Calculated properties

According to PET-OMat-S (machine-learned potential), Ba2 In1 O6 Ta1 (space group Fm-3m, #225) has an average volume per atom of 14.8 Å³/atom.
According to r2SCAN+SOC, Ca1 Cu2 Si1 (space group R-3m, #166) has an average volume per atom of 17.8 Å³/atom.
According to DFT-HSE06, Au1 Cs1 F6 (space group R-3m, #166) has an average volume per atom of 19.8 Å³/atom.
At the SCAN+rVV10 level, Ag1 In2 Pt1 (space group P4/mmm, #123) shows an average volume per atom of 18.1 Å³/atom.
According to r2SCAN+rVV10, Ag1 Mg2 Pd1 (space group Fm-3m, #225) has an average volume per atom of 16.6 Å³/atom.
At the SOGGA11 level, Se1 Zr1 (space group P4/nmm, #129) (remark: doubtful: it relaxed to a cell whose proportions differ from the given one's by over 8%) shows an average volume per atom of 20.0 Å³/atom.
According to rigid-ion Morse (force field), ordered Mg0.25Zn0.75O (space group P3m1, #156) has an average volume per atom of 11.7 Å³/atom.
According to WC, ordered Ga0.5Al0.5N (space group P4/mmm, #123) has an average volume per atom of 9.0 Å³/atom.
According to Stillinger-Weber (force field), Cd3 Se2 Te3 Zn2 (space group R3m, #160) (-0.75% (0001) biaxial strain) has an average volume per atom of 28.9 Å³/atom.
According to DFT-r2SCAN, Au3 Rb1 Si1 (space group R3m, #160) (+0.5% (11-20) biaxial strain) has an average volume per atom of 23.6 Å³/atom.
At the vdW-DF-cx level, Ge2 Ni1 Pt1 (space group Pmc21, #26) shows an average volume per atom of 15.0 Å³/atom.
At the PBEsol+D3 level, Al3 As1 In1 P3 (space group Amm2, #38) shows an average volume per atom of 21.9 Å³/atom.